Relaxed structures from a DFT study of interstitial H near the interface of Al2O3 on Si(001)

They can include metastable forms and reference structures, such as a clean host or a free molecule. Learned potentials proposed many of the starting structures, and made any amorphous part.

A periodic cell (Al54H5O93Si104, net moment 1 μB), relaxed in r2SCAN:
256
Lattice="10.8885 0 0 0 10.8885 0 0.0498 0.3116 31.9149" pbc="T T T"
O 1.461 4.245 -0.002
O 4.034 7.082 0.095
Si 0.24 5.288 0.518
Si 5.105 5.911 0.531
Si 5.995 10.422 0.497
Si 8.361 2.565 0.552
Si 7.729 8.758 0.638
Si 10.689 0.42 0.69
Si 2.562 3.188 0.689
Si 3.042 8.245 0.703
Si 6.857 1.33 1.844
Si 1.379 6.957 1.801
Si 6.8 6.966 1.838
Si 1.427 1.546 1.95
Si 9.565 4.156 1.866
Si 9.484 9.685 1.891
Si 4.099 4.338 1.983
Si 4.302 9.671 1.997
Si 2.836 0.152 3.232
Si 5.508 2.835 3.155
Si 8.204 5.582 3.159
Si 0.03 8.305 3.175
Si 10.891 2.85 3.32
Si 2.702 5.658 3.311
Si 8.198 0.131 3.353
Si 5.535 8.262 3.372
Si 6.852 4.213 4.545
Si 4.148 1.534 4.602
Si 1.376 4.245 4.643
Si 9.552 6.951 4.564
Si 1.411 9.671 4.553
Si 9.559 1.498 4.684
Si 4.099 6.957 4.676
Si 6.871 9.637 4.71
Si 0.065 0.124 5.967
Si 5.482 0.155 5.993
Si 2.762 2.874 5.968
Si 8.187 2.888 5.983
Si 0.015 5.61 5.976
Si 5.486 5.558 5.951
Si 2.742 8.336 5.985
Si 8.239 8.279 6.014
Si 1.405 1.5 7.336
Si 4.125 4.225 7.327
Si 9.553 4.244 7.345
Si 6.84 6.92 7.339
Si 1.391 6.966 7.345
Si 9.599 9.666 7.343
Si 6.843 1.518 7.358
Si 4.105 9.684 7.35
Si 2.747 0.143 8.713
Si 8.228 0.143 8.692
Si 0.028 2.863 8.69
Si 5.469 2.881 8.699
Si 2.771 5.591 8.683
Si 8.201 5.59 8.716
Si 0.049 8.326 8.714
Si 5.479 8.304 8.689
Si 4.112 1.511 10.044
Si 1.397 4.231 10.037
Si 6.86 9.665 10.044
Si 9.565 1.505 10.088
Si 6.84 4.227 10.066
Si 4.128 6.94 10.069
Si 9.557 6.985 10.053
Si 1.386 9.679 10.097
Si 5.513 0.176 11.366
Si 2.735 2.846 11.388
Si 8.162 2.85 11.431
Si 0.038 5.62 11.365
Si 5.53 5.61 11.436
Si 2.752 8.295 11.414
Si 8.204 8.321 11.438
Si 0.027 0.149 11.475
Si 4.155 4.175 12.69
Si 9.524 4.29 12.687
Si 4.168 9.687 12.674
Si 1.399 1.524 12.822
Si 6.817 1.482 12.84
Si 1.374 6.94 12.779
Si 9.515 9.688 12.847
Si 6.895 6.964 12.852
Si 10.836 2.956 14.028
Si 2.815 5.526 13.983
Si 5.512 8.415 14.084
Si 2.844 10.995 14.06
Si 5.435 2.852 14.164
Si 8.262 5.564 14.199
Si 10.88 8.289 14.15
Si 8.138 0.152 14.267
Si 1.432 4.208 15.335
Si 4.138 6.967 15.252
Si 1.437 9.671 15.382
Si 9.483 1.679 15.493
Si 6.809 4.204 15.519
Si 4.074 1.479 15.568
Si 9.589 6.941 15.637
Si 6.746 9.678 15.694
Si 0.462 0.633 16.381
Si 2.134 2.322 16.542
Si 5.672 5.902 16.636
Si 2.678 8.133 16.614
Si 0.516 5.839 16.703
Si 7.944 2.748 16.998
Si 7.954 8.068 16.954
Si 5.582 0.428 17.06
O 1.579 7.022 17.227
O 6.829 6.898 17.318
O 6.972 1.374 17.507
H 0.121 0.345 17.822
H 4.875 5.351 17.75
O 3.618 8.716 17.792
O 2.146 2.46 18.224
O 0.397 5.081 18.164
O 8.554 8.734 18.305
O 8.342 3.316 18.445
H 9.341 0.875 18.586
O 5.213 0.384 18.755
Al 1.615 0.942 19.22
Al 0.978 3.712 19.215
O 1.498 10.12 19.272
O 8.869 0.75 19.426
Al 6.984 0.859 19.351
Al 3.771 8.277 19.442
Al 1.149 6.168 19.646
O 0.33 2.113 19.711
O 2.38 4.737 19.698
O 5.471 7.628 19.679
O 5.361 4.763 19.827
O 7.964 5.527 19.881
Al 8.688 9.281 19.94
O 10.7 7.35 20.008
O 2.271 7.546 20.015
Al 7.719 3.723 20.126
Al 6.322 6.146 20.093
O 6.647 2.273 20.3
Al 0.884 8.869 20.339
O 7.098 10.143 20.274
Al 4.375 0.297 20.413
O 2.837 1.126 20.52
O 10.881 4.924 20.506
Al 3.868 4.477 20.589
O 4.296 9.476 20.649
Al 9.899 1.596 20.715
Al 9.348 6.341 20.687
O 10.151 9.734 20.779
Al 6.001 8.826 20.924
O 8.193 7.945 21.068
O 9.119 3.091 21.201
O 4.121 3.049 21.627
O 6.193 6.54 21.843
O 5.313 0.72 21.862
Al 2.661 2.066 22.018
O 3.466 5.557 22.022
O 10.613 0.917 22.123
Al 5.87 2.5 22.058
O 1.468 3.391 22.116
O 6.96 4.015 22.058
O 1.371 9.268 22.118
Al 10.591 4.372 22.193
O 9.133 5.59 22.321
Al 10.595 10.01 22.538
O 6.242 9.136 22.68
Al 4.732 6.478 22.785
Al 8.241 8.356 22.841
O 7.436 1.648 22.909
Al 6.727 10.926 22.885
Al 8.369 3.123 22.986
Al 2.228 4.74 22.973
Al 7.265 5.536 23.101
O 0.77 5.667 23.072
O 10.03 8.286 23.174
O 8.39 10.151 23.22
O 4.01 7.97 23.258
O 2.077 1.123 23.373
Al 2.45 8.783 23.388
O 10.127 3.127 23.516
Al 0.297 1.665 23.723
O 5.326 2.708 23.947
O 5.496 5.548 24.037
Al 0.038 7 23.984
O 7.673 7.125 23.966
Al 5.005 9.204 24.242
O 7.962 4.306 24.336
O 10.699 10.806 24.3
O 2.977 4.037 24.377
O 3.264 9.898 24.544
O 5.812 10.825 24.482
O 1.495 7.885 24.591
Al 4.741 4.165 24.694
Al 9.075 10.443 24.852
Al 2.231 0.465 25.103
Al 5.131 1.413 25.084
O 10.26 6.149 25.37
O 1.03 1.986 25.456
Al 8.875 5.051 25.603
Al 7.381 7.654 25.643
O 5.699 8.296 25.628
O 3.5 1.594 25.713
O 8.535 9.015 25.716
Al 2.316 3.161 25.888
O 8.539 0.591 26.183
Al 1.969 8.384 26.257
O 7.715 6.08 26.447
O 1.51 10.182 26.419
O 4.452 4.301 26.47
O 1.854 4.924 26.487
O 5.897 2.009 26.569
O 9.878 4.208 26.818
O 3.462 7.422 26.76
Al 0.285 5.701 26.923
Al 3.384 5.68 27.074
Al 7.363 1.356 27.2
O 0.78 7.481 27.207
Al 5.184 8.097 27.413
Al 8.222 9.726 27.382
Al 4.714 2.835 27.673
O 7.232 8.266 27.688
Al 0.431 10.854 27.708
O 2.713 2.895 27.768
O 9.954 9.705 27.926
Al 9.686 2.96 28.005
O 7.973 2.635 28.187
O 5.634 6.514 28.242
Al 7.606 6.564 28.174
O 7.055 10.866 28.229
O 10.611 1.49 28.341
O 4.676 9.416 28.363
O 9.426 6.865 28.535
Al 10.625 8.114 28.5
O 0.528 5.192 28.682
O 4.42 1.33 28.762
O 5.592 3.758 28.945
O 3.306 5.265 28.858
O 1.794 10.915 28.921
Al 2.692 1.52 28.964
Al 1.908 4.17 28.976
Al 5.446 10.734 29.127
O 7.953 5.201 29.292
Al 4.997 5.382 29.42
Al 7.272 3.616 29.535
Al 9.808 5.386 29.624
O 9.916 3.497 29.69
O 1.638 2.646 29.933
O 0.555 8.56 29.893
Al 10.831 2.038 30.2
Al 1.394 9.923 30.376
O 5.694 10.909 30.839
O 0.383 0.397 31.035
O 5.531 5.543 31.03
O 7.534 3.138 31.151
O 10.297 6.008 31.158
H 8.199 8.698 31.165
H 3.442 2.885 31.527
O 2.638 9.6 31.473
O 9.777 1.962 31.878

A periodic cell (Al54H5O93Si104, net moment 1 μB), relaxed in r2SCAN:
256
Lattice="10.8885 0 0 0 10.8885 0 0.0498 0.3116 31.9149" pbc="T T T"
O 1.449 4.241 0.034
O 4.033 7.091 0.105
Si 8.367 2.578 0.546
Si 0.236 5.293 0.524
Si 5.105 5.919 0.529
Si 6.003 10.427 0.49
Si 7.735 8.759 0.633
Si 10.695 0.438 0.677
Si 2.562 3.186 0.69
Si 3.041 8.254 0.711
Si 6.865 1.335 1.837
Si 1.382 6.96 1.803
Si 6.804 6.971 1.836
Si 9.564 4.162 1.872
Si 9.493 9.693 1.876
Si 1.43 1.547 1.953
Si 4.104 4.338 1.978
Si 4.312 9.677 1.996
Si 5.515 2.837 3.147
Si 2.842 0.153 3.229
Si 8.205 5.588 3.159
Si 0.034 8.312 3.168
Si 8.206 0.133 3.342
Si 0.007 2.852 3.319
Si 2.708 5.657 3.306
Si 5.542 8.266 3.37
Si 6.857 4.213 4.54
Si 1.419 9.67 4.546
Si 4.157 1.535 4.594
Si 1.384 4.245 4.639
Si 9.559 6.954 4.558
Si 9.566 1.495 4.678
Si 4.106 6.955 4.67
Si 6.882 9.64 4.703
Si 5.493 5.556 5.946
Si 0.073 0.12 5.961
Si 5.491 0.156 5.985
Si 2.773 2.873 5.962
Si 8.195 2.886 5.975
Si 0.022 5.61 5.969
Si 2.749 8.333 5.978
Si 8.248 8.281 6.009
Si 1.415 1.496 7.325
Si 4.136 4.222 7.324
Si 9.562 4.24 7.336
Si 6.849 6.918 7.33
Si 1.401 6.96 7.339
Si 4.114 9.68 7.339
Si 9.613 9.659 7.34
Si 6.853 1.515 7.351
Si 2.754 0.137 8.703
Si 8.243 0.141 8.683
Si 0.04 2.858 8.68
Si 5.481 2.878 8.698
Si 2.781 5.587 8.68
Si 8.209 5.584 8.708
Si 0.058 8.313 8.715
Si 5.487 8.3 8.679
Si 4.12 1.503 10.032
Si 1.408 4.223 10.031
Si 6.876 9.658 10.027
Si 9.581 1.5 10.08
Si 6.853 4.226 10.065
Si 4.14 6.936 10.064
Si 9.571 6.961 10.056
Si 1.398 9.671 10.09
Si 5.527 0.167 11.348
Si 2.747 2.841 11.389
Si 8.19 2.855 11.43
Si 0.046 5.59 11.385
Si 5.538 5.606 11.441
Si 2.765 8.29 11.417
Si 8.214 8.307 11.431
Si 0.032 0.133 11.474
Si 4.163 4.171 12.696
Si 9.551 4.252 12.741
Si 4.2 9.675 12.664
Si 1.412 1.504 12.815
Si 6.835 1.483 12.805
Si 1.38 6.931 12.78
Si 9.518 9.671 12.843
Si 6.909 6.956 12.856
Si 2.815 5.515 14.003
Si 2.886 10.99 14.049
Si 10.849 2.885 14.102
Si 5.527 8.405 14.107
Si 5.477 2.862 14.153
Si 8.286 5.568 14.232
Si 10.876 8.276 14.168
Si 8.115 11.013 14.239
Si 4.149 6.953 15.261
Si 1.475 9.659 15.345
Si 1.436 4.195 15.367
Si 4.136 1.476 15.544
Si 6.839 4.199 15.534
Si 9.429 1.471 15.687
Si 9.598 6.946 15.694
Si 6.755 9.677 15.719
Si 0.625 0.639 16.381
Si 2.243 2.342 16.575
Si 5.688 5.893 16.646
Si 2.684 8.126 16.617
H 9.189 0.298 16.717
Si 0.517 5.809 16.765
Si 7.964 8.099 17.035
Si 5.578 0.427 17.109
Si 7.926 2.738 17.067
O 1.571 7.021 17.167
O 6.846 6.898 17.294
O 6.907 1.42 17.542
H 0.332 0.361 17.818
H 4.897 5.34 17.763
O 3.6 8.718 17.795
O 2.218 2.375 18.24
O 0.431 5.04 18.209
O 8.504 8.743 18.411
O 8.268 3.364 18.491
O 5.167 0.356 18.743
Al 1.07 3.631 19.249
Al 1.614 0.851 19.274
O 1.522 10.022 19.294
Al 7.008 0.891 19.423
Al 3.733 8.275 19.458
O 8.773 0.618 19.605
O 2.51 4.68 19.592
O 5.438 7.63 19.592
O 0.344 2.055 19.67
O 5.432 4.702 19.831
Al 1.167 6.051 19.758
O 7.924 5.627 19.866
Al 8.643 9.642 19.939
Al 6.262 6.17 20.026
O 2.255 7.474 20.007
O 10.696 7.209 20.1
Al 7.615 3.789 20.16
O 6.571 2.299 20.331
O 6.902 10.169 20.33
Al 4.424 0.2 20.433
Al 0.863 8.782 20.361
O 2.885 1.055 20.512
Al 9.831 1.611 20.623
Al 3.913 4.432 20.575
O 0.288 4.678 20.579
Al 9.124 6.641 20.709
O 4.28 9.393 20.722
O 10.175 9.635 20.802
Al 6.026 8.707 20.984
O 8.084 8.117 21.095
O 9.068 3.14 21.166
O 4.133 3.04 21.633
O 6.106 6.635 21.78
O 5.221 0.732 21.937
O 10.617 0.939 22.039
O 3.413 5.502 22.002
Al 2.81 1.913 22.061
Al 5.847 2.502 22.076
O 6.929 4.064 22.059
Al 10.441 4.438 22.147
O 1.381 9.215 22.116
O 9.089 5.696 22.237
O 1.524 3.121 22.379
Al 10.646 10.043 22.515
Al 4.656 6.473 22.752
O 6.223 9.14 22.751
O 7.366 1.673 22.914
Al 8.211 8.452 22.897
Al 6.671 10.934 22.915
Al 8.328 3.121 22.975
Al 2.179 4.65 22.975
O 0.724 5.61 23.057
Al 7.228 5.581 23.102
O 10.001 8.31 23.181
O 2.179 0.898 23.337
O 3.986 7.967 23.271
O 8.358 10.225 23.254
Al 2.433 8.774 23.413
Al 0.427 1.811 23.514
O 10.072 3.174 23.451
Al 10.908 6.996 23.949
O 5.295 2.735 23.971
O 5.493 5.575 23.985
O 7.661 7.152 23.963
O 10.755 10.829 24.243
O 7.954 4.351 24.312
Al 4.987 9.181 24.284
O 2.998 4.133 24.426
O 5.742 10.831 24.511
O 1.469 7.845 24.578
Al 4.758 4.211 24.71
O 3.209 9.764 24.727
Al 9.141 10.492 24.841
Al 2.153 0.451 25.091
Al 5.081 1.427 25.095
O 1.044 2.063 25.299
O 10.255 6.163 25.359
Al 8.874 5.066 25.595
O 3.453 1.581 25.707
Al 7.405 7.683 25.652
O 5.716 8.291 25.651
O 8.558 9.054 25.703
Al 2.318 3.169 25.854
O 8.568 0.619 26.19
Al 2.007 8.445 26.2
O 7.724 6.1 26.448
O 1.439 10.227 26.435
O 4.497 4.35 26.487
O 1.852 4.92 26.547
O 5.883 2.025 26.566
O 9.876 4.228 26.814
O 3.475 7.442 26.761
Al 0.286 5.75 26.915
Al 3.392 5.708 27.063
Al 7.362 1.378 27.179
O 0.805 7.526 27.184
Al 5.189 8.114 27.42
Al 8.233 9.758 27.367
O 2.736 2.9 27.737
Al 4.73 2.87 27.678
O 7.257 8.293 27.683
Al 0.412 10.866 27.742
Al 9.679 2.983 27.996
O 9.942 9.727 27.963
O 7.967 2.655 28.18
Al 7.619 6.593 28.174
O 7.056 10.893 28.216
O 10.621 1.524 28.336
O 5.66 6.548 28.267
O 4.684 9.431 28.378
O 9.442 6.89 28.531
Al 10.648 8.135 28.486
O 0.521 5.231 28.683
O 4.433 1.358 28.774
O 3.32 5.284 28.847
Al 2.704 1.545 28.947
Al 1.91 4.198 28.878
O 1.802 10.942 28.931
O 5.604 3.78 28.956
Al 5.456 10.758 29.117
O 7.964 5.229 29.298
Al 5.005 5.404 29.417
Al 7.286 3.641 29.532
Al 9.817 5.413 29.619
O 9.91 3.518 29.686
O 1.649 2.694 29.897
O 0.572 8.579 29.891
Al 10.853 2.077 30.18
Al 1.408 9.943 30.374
O 5.706 10.919 30.837
O 0.397 0.429 31.028
O 5.53 5.554 31.034
O 7.535 3.16 31.153
O 10.294 6.018 31.169
H 8.202 8.693 31.163
H 3.429 2.874 31.528
O 2.63 9.62 31.499
O 9.786 1.984 31.881

A periodic cell (Al54H5O93Si104, charge -1), relaxed in r2SCAN:
256
Lattice="10.8885 0 0 0 10.8885 0 0.0498 0.3116 31.9149" pbc="T T T"
O 1.443 4.259 0.044
O 4.039 7.118 0.102
Si 8.369 2.6 0.544
Si 0.232 5.313 0.526
Si 5.108 5.941 0.524
Si 6.01 10.448 0.492
Si 7.745 8.784 0.637
Si 10.702 0.466 0.672
Si 2.562 3.208 0.688
Si 3.043 8.278 0.707
Si 6.874 1.356 1.841
Si 1.386 6.982 1.801
Si 6.811 6.992 1.833
Si 9.566 4.183 1.877
Si 9.505 9.719 1.877
Si 1.437 1.569 1.955
Si 4.111 4.358 1.973
Si 4.316 9.698 1.995
Si 5.526 2.863 3.15
Si 2.852 0.179 3.232
Si 8.213 5.613 3.164
Si 0.046 8.338 3.172
Si 8.22 0.159 3.347
Si 0.016 2.877 3.322
Si 2.718 5.681 3.305
Si 5.552 8.29 3.369
Si 6.869 4.238 4.547
Si 4.169 1.561 4.599
Si 1.396 4.27 4.641
Si 9.571 6.98 4.562
Si 1.433 9.695 4.552
Si 9.581 1.52 4.686
Si 4.12 6.978 4.672
Si 6.895 9.662 4.705
Si 0.093 0.148 5.97
Si 5.508 0.181 5.99
Si 2.788 2.901 5.967
Si 8.211 2.913 5.983
Si 0.038 5.637 5.974
Si 5.508 5.583 5.954
Si 8.262 8.307 6.016
Si 2.767 8.359 5.983
Si 1.438 1.524 7.338
Si 4.152 4.248 7.331
Si 9.581 4.267 7.345
Si 6.867 6.943 7.342
Si 1.419 6.987 7.344
Si 4.134 9.706 7.347
Si 9.63 9.688 7.346
Si 6.871 1.54 7.358
Si 2.784 0.167 8.718
Si 8.264 0.17 8.695
Si 0.06 2.887 8.694
Si 5.5 2.903 8.704
Si 2.8 5.615 8.688
Si 8.232 5.611 8.722
Si 0.081 8.345 8.719
Si 5.508 8.329 8.693
Si 1.431 4.252 10.043
Si 6.901 9.687 10.043
Si 4.156 1.529 10.055
Si 9.601 1.529 10.097
Si 6.875 4.244 10.075
Si 4.158 6.964 10.075
Si 9.599 6.996 10.063
Si 1.42 9.702 10.097
Si 5.573 0.198 11.382
Si 2.767 2.861 11.399
Si 0.071 5.628 11.393
Si 5.562 5.629 11.444
Si 2.787 8.326 11.426
Si 8.25 8.344 11.445
Si 0.061 0.164 11.488
Si 8.21 2.88 11.453
Si 4.191 4.192 12.697
Si 9.577 4.292 12.74
Si 4.215 9.716 12.676
Si 1.431 1.536 12.837
Si 1.401 6.973 12.792
Si 6.943 6.98 12.85
Si 6.891 1.497 12.869
Si 9.553 9.706 12.871
Si 2.84 5.547 13.991
Si 10.858 2.918 14.11
Si 5.563 8.435 14.081
Si 2.889 11.016 14.08
Si 5.488 2.873 14.17
Si 8.309 5.594 14.238
Si 0.022 8.321 14.201
Si 8.224 0.172 14.338
Si 4.195 6.977 15.232
Si 1.465 4.22 15.337
Si 1.469 9.737 15.397
Si 6.88 4.188 15.535
Si 4.124 1.514 15.568
Si 9.634 1.6 15.661
Si 9.609 6.976 15.712
Si 6.774 9.692 15.711
Si 2.181 2.345 16.56
Si 5.685 5.866 16.628
Si 2.719 8.15 16.574
Si 0.605 0.592 16.661
Si 0.556 5.825 16.74
Si 7.913 8.093 17.046
Si 5.606 0.448 17.082
Si 8.003 2.713 17.054
O 1.669 6.983 17.109
O 6.813 6.88 17.317
O 6.975 1.392 17.517
H 4.858 5.308 17.717
H 10.56 8.589 17.752
O 3.619 8.726 17.778
H 0.206 9.095 17.873
O 2.236 2.553 18.208
O 0.435 5.087 18.198
O 8.367 8.759 18.441
O 8.282 3.36 18.487
O 5.207 0.367 18.727
Al 1.548 0.83 19.083
Al 1.074 3.647 19.214
Al 7 0.9 19.416
O 1.582 9.997 19.358
Al 3.671 8.321 19.453
O 8.761 0.616 19.597
O 0.339 2.069 19.633
O 2.473 4.729 19.645
O 5.389 7.645 19.629
O 5.406 4.724 19.822
Al 1.136 6.056 19.764
O 7.904 5.629 19.865
Al 6.243 6.188 20.026
O 2.227 7.477 20.021
Al 8.618 9.649 19.955
Al 7.612 3.792 20.14
O 10.672 7.215 20.126
O 6.552 2.316 20.31
Al 4.368 0.249 20.382
O 2.839 1.111 20.402
Al 0.85 8.778 20.375
O 6.9 10.209 20.401
Al 9.836 1.621 20.586
Al 3.893 4.454 20.573
O 0.228 4.68 20.551
Al 9.105 6.633 20.713
O 4.248 9.442 20.703
O 10.161 9.642 20.797
Al 5.972 8.755 20.97
O 8.071 8.115 21.096
O 9.05 3.134 21.163
O 4.09 3.051 21.624
O 6.11 6.609 21.794
O 5.175 0.753 21.903
O 10.588 0.95 22.028
Al 2.74 1.916 21.975
O 3.41 5.51 22.023
Al 5.812 2.513 22.052
O 6.907 4.062 22.056
Al 10.425 4.424 22.13
O 1.353 9.212 22.133
O 9.069 5.691 22.245
O 1.478 3.14 22.367
Al 10.628 10.056 22.504
O 6.184 9.138 22.742
Al 4.655 6.48 22.754
O 7.331 1.674 22.897
Al 8.191 8.451 22.883
Al 6.639 10.936 22.858
Al 8.3 3.119 22.959
Al 2.164 4.655 22.965
O 0.707 5.614 23.042
Al 7.212 5.583 23.089
O 9.979 8.32 23.186
O 8.323 10.224 23.247
O 2.148 0.917 23.298
O 3.971 7.97 23.268
Al 2.415 8.763 23.409
Al 0.399 1.823 23.494
O 10.041 3.176 23.454
Al 10.889 6.997 23.93
O 5.276 2.756 23.96
O 5.479 5.596 24.005
O 7.645 7.159 23.96
O 10.729 10.839 24.235
O 7.928 4.352 24.312
Al 4.97 9.193 24.266
O 2.97 4.152 24.434
O 5.718 10.842 24.479
O 1.455 7.835 24.577
Al 4.737 4.225 24.7
O 3.181 9.77 24.713
Al 9.112 10.496 24.823
Al 2.129 0.455 25.052
Al 5.064 1.437 25.065
O 1.023 2.065 25.288
O 10.246 6.166 25.35
Al 8.857 5.075 25.58
Al 7.388 7.694 25.638
O 5.701 8.314 25.649
O 3.432 1.579 25.672
O 8.543 9.061 25.704
Al 2.309 3.155 25.835
O 8.548 0.622 26.183
Al 1.988 8.457 26.187
O 7.72 6.119 26.447
O 1.421 10.237 26.421
O 4.495 4.362 26.482
O 5.859 2.024 26.553
O 1.841 4.91 26.588
O 9.858 4.242 26.808
O 3.46 7.456 26.756
Al 0.268 5.764 26.905
Al 3.397 5.721 27.053
Al 7.342 1.387 27.166
O 0.787 7.539 27.18
Al 5.179 8.133 27.416
Al 8.221 9.771 27.361
O 2.743 2.893 27.711
Al 4.724 2.881 27.669
O 7.237 8.312 27.689
Al 0.4 10.884 27.724
Al 9.658 2.996 27.987
O 9.93 9.746 27.962
O 7.948 2.664 28.17
Al 7.607 6.612 28.17
O 7.044 10.908 28.214
O 10.607 1.541 28.325
O 5.644 6.559 28.257
O 4.672 9.441 28.39
O 9.421 6.919 28.547
Al 10.636 8.154 28.484
O 0.496 5.255 28.678
O 4.428 1.371 28.778
Al 1.894 4.217 28.804
O 3.312 5.293 28.835
Al 2.698 1.561 28.937
O 1.791 10.96 28.918
O 5.596 3.791 28.953
Al 5.45 10.771 29.12
O 7.951 5.242 29.291
Al 4.994 5.414 29.409
Al 7.279 3.653 29.527
Al 9.803 5.431 29.617
O 9.89 3.532 29.676
O 1.638 2.727 29.861
O 0.565 8.6 29.887
Al 10.851 2.102 30.166
Al 1.404 9.964 30.364
O 5.711 10.936 30.838
O 0.403 0.458 31.022
O 5.523 5.575 31.026
O 7.533 3.181 31.153
O 10.284 6.029 31.171
H 8.212 8.722 31.165
H 3.415 2.894 31.515
O 2.627 9.64 31.491
O 9.79 2.01 31.877
